SrYGa8 (space group C2/m) by PBEsol -> formation enthalpy -0.4 eV per atom
HfV3Pb2C2 (space group P3m1) by r2SCAN -> formation enthalpy -0.4 eV per atom
Cs3SF (space group Pm-3m) by r2SCAN -> formation enthalpy -1.8 eV per atom
Hf3Rh2PdAl3 (space group P-62m) by LDA (remark: doubtful: it includes the strain energy of another functional's geometry) -> formation enthalpy -0.8 eV per atom
HfIrGa5 (space group P4/mmm) by PET-MAD-S 1.6 (machine-learned potential) -> formation enthalpy -0.4 eV per atom
TaCoPd6 (space group P-6m2) by PET-OMat-S (machine-learned potential) -> formation enthalpy -0.2 eV per atom
Ti3S4Te2 (space group P3m1) by MACE-MPA-0 (machine-learned potential) (remark: doubtful: it includes the strain energy of another functional's geometry) -> formation enthalpy -1.1 eV per atom
PdZn2Al (space group P63/mmc) by PBEsol -> formation enthalpy -0.4 eV per atom
InTeBr (space group C2/m) by r2SCAN+D3(BJ) -> formation enthalpy -0.8 eV per atom
YAu3B2 (space group P6/mmm) by SevenNet-0 (machine-learned potential) -> formation enthalpy 0.1 eV per atom
Rb2GeSb2 (space group Ibam) by BEEF-vdW -> formation enthalpy -0.3 eV per atom
MgCu2Ga (space group I-4m2) by r2SCAN -> formation enthalpy -0.1 eV per atom
C10H12Cl2AuN4O2 (space group P-1) by r2SCAN (remark: doubtful: it includes the strain energy of another functional's geometry) -> formation enthalpy -0.2 eV per atom
Cu2PbSe2Te (space group Imm2) by HSE06 (remark: doubtful: it includes the strain energy of another functional's geometry) -> formation enthalpy -0.2 eV per atom
Ge3Si2C (space group P3m1) by PET-OMAD-S (machine-learned potential) -> formation enthalpy 0.4 eV per atom
Mo3GeSi5 (space group I4mm) by PBEsol -> formation enthalpy -0.5 eV per atom